{"compound": "CrSiTe3", "space_group": "No. 148", "system": "sheet, 2 layers", "method": "rSCAN", "electron affinity [eV]": 4.60}
{"compound": "Ag2Cu2Al", "space_group": "No. 156", "system": "neutral missing Ag atom (next to 6 Ag and 6 Cu), 40-atom cell", "method": "r²SCAN", "mean outward shift of the defect site's first shell of neighbours [Å]": -0.028, "largest shift of a host atom [Å]": 0.062}
{"compound": "CaAlF6", "space_group": "No. 225", "system": "neutral missing F atom, 32-atom cell", "method": "GGA-PBEsol", "density of states within about 0.4 eV of the Fermi level [states/eV per atom]": 0.941}
{"compound": "tetragonal SrHfO3", "space_group": "I4/mcm", "system": "Zr substituting for Hf, 1 in 8", "method": "SevenNet-l3i5 (machine-learned potential)", "substitution energy [eV]": 0.81}
{"compound": "LaAg3In2 (10-10)", "space_group": "No. 194", "system": "8.3 Å film", "method": "r²SCAN", "remark": "doubtful", "density of states within about 0.2 eV of the Fermi level [states/eV per atom]": 0.478}
{"compound": "RuSeTe (010)", "space_group": "No. 14", "system": "12.3 Å film", "method": "HSE", "mean distance to the nearest neighbour [Å]": 2.500, "distance between the film's outermost nuclei [Å]": 10.92, "shortest distance between two atoms [Å]": 2.372}
{"compound": "ZnPI", "space_group": "No. 11", "method": "PBEsol+D3", "volume [Å³ per atom]": 25.9}
{"compound": "In2GaAl5N8", "space_group": "No. 8", "system": "neutral missing N atom (site 7 of 8), 32-atom cell", "method": "r2SCAN+rVV10", "calculated widest gap near the Fermi level [eV]": 1.913, "calculated gap between filled and empty levels [eV]": 0.000}
{"compound": "rock salt InSe (001)", "system": "11.6 Å film", "method": "vdW-DF-cx", "density of states within about 0.2 eV of the Fermi level [states/eV per atom]": 0.419}
{"compound": "MgCd4Se2Te3", "space_group": "R3m", "system": "(11-20) surface, 6.7 Å film", "method": "HSE", "calculated smallest direct gap [eV]": 2.372}
{"compound": "ordered Hf1.5Zr0.5N", "space_group": "No. 12", "system": "neutral missing Zr atom, 36-atom cell", "method": "HSE", "density of states within about 0.4 eV of the Fermi level [states/eV per atom]": 0.470}
{"compound": "NpNi2Si2", "space_group": "No. 139", "system": "Pb dopant on a Si site, 1 in 16", "method": "MS-B86bl", "remark": "doubtful: it includes the strain energy of another functional's geometry", "substitution energy [eV]": 2.18}
{"compound": "SrCuGe (110)", "space_group": "No. 109", "system": "7.6 Å film", "method": "r²SCAN", "work function [eV]": 3.39}
{"compound": "litharge (PbO)", "system": "Ir dopant on a Pb site, 1 in 16", "method": "r²SCAN", "remark": "doubtful: differences from other cells or methods may come from unequal k-meshes, smearings or other settings", "largest spin moment on one atom [μB]": 0.632}
{"compound": "Sr3MgC8", "space_group": "No. 8", "method": "GGA-PBEsol", "remark": "doubtful: the cell and its end members may not have kept one structure", "energy of mixing from MgC2 and SrC2 in the C2/m structure [meV/atom]": 40.28}
{"compound": "Mg2ZrRh (110)", "space_group": "No. 99", "system": "9.2 Å film", "method": "r²SCAN", "work function [eV]": 3.87}